Simulation summary

Formula & Symmetry & Case & Theory & Remark & Result \\
\hline
Ga2BSbAs2 & P3m1 & (11-20) slab, 5.8 Å thick & r2SCAN+D3(BJ)-ATM & - & surface formation energy 0.91 J/m² \\
FeB-type TiSi & - & (100) slab, 16.3 Å thick & DFT (PBEsol) & - & vacuum work function 3.00 eV \\
ZnHg2Te3 & Imm2 & (010) slab, 6.9 Å thick & HSEsol & - & calculated minimum direct energy gap 1.669 eV \\
trigonal BaSi2 & P-3m1 & (11-20) surface, 8.1 Å film & DFT (LDA) & doubtful: it includes the strain energy of another functional's geometry & surface formation energy 0.68 J/m² \\
In2NbVO6 & R-3 & - & DFT (LDA) & - & average DOS within approximately ±0.4 eV of the Fermi level 0.471 states/eV per atom; spin polarization around the Fermi energy 21.03 %; highest spin moment of any atom 1.195 μB \\
ordered TiSi0.5Ge0.5 & P2/m & - & DFT (PBEsol) & - & average DOS within approximately ±0.4 eV of the Fermi level 0.649 states/eV per atom \\
TiSiO4 & Cmmm & neutral O interstitial, 24-atom cell & revPBE & - & calculated widest DOS gap near the Fermi level EF 1.591 eV; calculated HOMO-LUMO energy gap ΔEHL 1.591 eV \\
ordered Ge0.25Si0.75O2 & C2 & Ga on the Si site (site 2 of 2), 1-in-6 replacement & DFT (PBEsol) & - & lattice parameter b 7.181 Å; mean dopant–neighbour distance over the 4 closest atoms 1.825 Å \\
Be2CaCS & P3m1 & - & WC & - & hole conductivity effective mass (directional harmonic mean) 0.482 mₑ \\
α-Al2O3 & - & (0001) slab, 4.4 Å thick & DFT (PBE) & - & ionization energy 5.54 eV \\
CaHF & F-43m & Y substituting for Ca, 1 in 8 & DFT (PBEsol) & - & substitutional energy 1.19 eV \\
orthorhombic RuSrO3 & - & (001) slab, 11.1 Å thick & DFT (PBE) & - & average DOS within approximately ±0.2 eV of the Fermi level 1.010 states/eV per atom \\
L12 FeNi3 & - & (111) slab, 4.1 Å thick & DFT (PBE) & - & surface formation energy 1.98 J/m² \\
MoSi2-type Hf2Cu & I4/mmm & (110) surface, 6.6 Å film & r2SCAN+rVV10 & - & average DOS within approximately ±0.2 eV of the Fermi level 1.166 states/eV per atom \\
ordered Ge1.5Si1.5N4 & R3 & C on the N site (next to 3 Si), 1-in-16 replacement & DFT (r2SCAN) & - & total spin moment ms of the cell 1 μB; highest spin moment of any atom 0.381 μB \\
ordered Hf0.6Zr0.4S2 & C2/m & - & PET-MAD-S 1.6+D3(BJ) (machine-learned potential) & - & bulk modulus B 38 GPa \\